DFT results

formula & symmetry & case & functional & remark & result \\
\hline
short-circuited Ru(0001)/Hf0.5Zr0.5O2(111)/Ru(0001) capacitor with a polar Pca2_1 film & - & 6 cation planes thick, ordered alloy, hcp Ru strained to fit the film, abrupt single-domain model, polarization counted from cubic fluorite, with Si in place of all the outermost cations at its top interface, polarized toward the top interface & RPBE on r2SCAN+rVV10 geometries & not checked against measurements; the film became distorted at an interface & shift of the top interface's electron barrier from the stoichiometric interface's 0.29 eV \\
the gas-phase dissociation Rh(MeCp)(C2H4)⁺ → Rh(C2H4)⁺ + MeCp & - & - & ωB97M-V//ωB97X-D3(BJ) & not checked against measurements & dissociation energy at 0 K 3.69 eV \\
a shorted capacitor of tetragonal (P4mm) BaTiO3 (001) between Pd(001) electrodes & - & 16 cation planes thick, ending in TiO2 below and BaO above, fcc Pd strained to fit the film, abrupt single-domain model, polarized toward the top interface, planes counted from the interface that the polarization points away from & r2SCAN+rVV10 & not checked against measurements & density of states at the Fermi level in cation plane 1 0.097 per eV per cation; density of states at the Fermi level in cation plane 2 0.010 per eV per cation; density of states at the Fermi level in cation plane 3 0.0055 per eV per cation; density of states at the Fermi level in cation plane 4 0.00022 per eV per cation; density of states at the Fermi level in cation plane 5 0.00017 per eV per cation; density of states at the Fermi level in cation plane 6 3.6e-06 per eV per cation \\
gaseous GeH2(NH3) & - & - & PBE0-D3(BJ) & - & dipole moment 4.79 D; HOMO energy -5.63 eV; calculated HOMO-LUMO gap 4.59 eV; zero-point energy 136.8 kJ/mol; standard entropy at 298 K 284 J/(mol K); harmonic wavenumber of the strongest infrared band 1863 cm-1 \\
low-density amorphous InGaZnO4 (5.53 g/cm³) & - & Ga atom (bonded to 4 O; 3.25 Å from the defect) at interstitial H (charge +1; as a hydroxyl; nearest metals Zn at 2.6 Å, In at 2.7 Å, In at 2.8 Å, Ga at 3.2 Å and Ga at 3.2 Å) & LAK on r2SCAN geometries & such values missed their lab check; a learned potential made the glass; includes a lasting rearrangement of the glass; the sign means little, as η is near 1 & quadrupole coupling C_Q of ⁷¹Ga -14.0 MHz \\
polar o-ZrO2 (Pca2_1) with a cation sublattice that is 12.5% Mo and 6.25% vacant, the vacancies compensating the Mo & - & no applied stress, one SQS realization with cell contents Zr26Mo4O64 & PBEsol & not checked against measurements & mean optical permittivity 5.68 \\
short-circuited NbN(111)/Ga0.67Sc0.33N(0001)/NbN(111) capacitor with a wurtzite film and N-terminated electrodes & - & ordered-alloy slab of 8 cation planes, minority cations forming zigzag chains, NaCl-structure NbN strained to fit the slab, abrupt single-domain approximation, interface where the polarization points into the slab & r2SCAN+rVV10 & not checked against measurements; the electrode is strained by up to 6.2%; an electrode reconstructed & areal density of contacts from the film's N to the electrode's Nb 7.0 per nm²; shortest length of contacts from the film's N to the electrode's Nb 1.97 Å; mean length of contacts from the film's N to the electrode's Nb 1.97 Å; areal density of contacts from the film's Sc to the electrode's N 3.5 per nm²; shortest length of contacts from the film's Sc to the electrode's N 2.64 Å; mean length of contacts from the film's Sc to the electrode's N 2.64 Å \\
first transition state in the aqueous cleavage of the Si-O bond of SiF3-OSiH3 (a cluster model of SiO2) by HF with acetic acid & - & 3 further explicit waters, etchant at 1 mol/L, its parts already together, associative path; at this point: Si-F forms and H transfer & B3LYP-D4/C-PCM & - & Si-O distance (bond to the leaving group) 1.598 Å; magnitude of the imaginary frequency 259 cm-1; Si-F distance (forming bond) 2.267 Å; angle between the forming bond and the bond to the leaving group 82 degrees \\
Ge cluster model GeH(GeH3)(OH)-GeH3 undergoing Ge-Ge oxidation by HO2⁻ in water & - & microsolvated by 3 additional H2O, etchant at 1 M, multistep oxidative route, not the lowest identified & PBE0-D3(BJ)/SMD//B3LYP-D4 & this method missed its lab check; rough, as a constrained structure stands in for a saddle; ωB97M-V's barriers for Ge and SiGe are far above those from measured etch rates & Gibbs energy barrier at 25 °C (largest rise from the reactants or any minimum reached first) 74.2 kJ/mol \\
the gas-phase reaction GaMe2(NEt2) → GaMe2 + NEt2 & - & - & ωB97M(2)//PBE0-D3(BJ) & not checked against measurements & bond dissociation enthalpy at 298 K 339.9 kJ/mol \\
the gas-phase reaction Sc(iPr-amd)3 + H2O → Sc(OH)(iPr-amd)2 + HiPr-amd & - & iPr-amd: N,N'-diisopropylacetamidinato & transition-state theory on ωB97M-V & not checked against measurements; the saddle lies below the separated products; the reactants first form a complex; the barrier from the reactants' complex may be much higher & log10 of the rate per molecule in s⁻¹ under 100 Pa of the co-reactant (200 °C) 2.0; log10 of the rate per molecule in s⁻¹ under 100 Pa of the co-reactant (300 °C) 1.9; log10 of the rate per molecule in s⁻¹ under 100 Pa of the co-reactant (400 °C) 1.8 \\
a-In2O3 & - & In atom (bonded to 5 O; 3.90 Å from the defect) at interstitial H (charge -1; as a hydroxyl; nearest metals In at 2.7 Å, In at 2.8 Å, In at 2.9 Å, In at 3.0 Å and In at 3.1 Å) & HSE06 on r2SCAN geometries & such values missed their lab check, which had only other elements; a learned potential made the glass; it may ionize in a larger cell; metals trap two of the electrons, and in HSE06 such forms are almost never as stable as charge +1 & quadrupole coupling C_Q of ¹¹⁵In -209 MHz \\
wurtzite-structure GaN with 16.7% of its cation sites occupied by Gd & - & -1% biaxially strained (0001) film, disorder represented by a single Ga40Gd8N48 SQS, concerted polarization flip through the flat-layered hexagonal structure & PBEsol & - & spontaneous polarization (half the charge switched along c) 125.2 μC/cm² \\
the aqueous cleavage of the Si-O bond of SiH2(OSiH3)-OSiH3 (a cluster model of hydrogen silsesquioxane) by water (helped by H3PO4) & - & 3 further explicit waters, etchant at 1 mol/L, an alternative to the lowest path found, direct path with no adduct & LC-ωPBE-D3(BJ)/SMD//B3LYP-D4 & this method missed its lab check & Gibbs energy barrier at 25 °C (largest rise from the reactants or any minimum reached first) 77.0 kJ/mol \\
half-monolayer (2×1) phase of O in triply coordinated sites on Mo(110) & - & Mo atom (bonded to 2 O and 2 Cl, and to O and Mo of the surface) of intact adsorbed MoO2Cl2, surface coverage 0.89 nm⁻² & r2SCAN on r2SCAN+rVV10 geometries & partly dissociated, with a bond stretched by over 18% & Bader charge of Mo (ground state) 2.08 e; Bader charge of Mo (with the core hole, counting its charge) 1.66 e; adsorbate's gain of Bader electrons with the core hole (which overstates the charge transfer) 1.17 \\
MgO & Fm-3m & vacancy of Mg next to interstitial H, charge -1, C4v symmetry, local vibrational mode: the 2nd highest of 2, a bend or wag of H across its bond to O, 2-fold degenerate & HSE06 at r2SCAN's lattice & - & harmonic wavenumber 857 cm-1 \\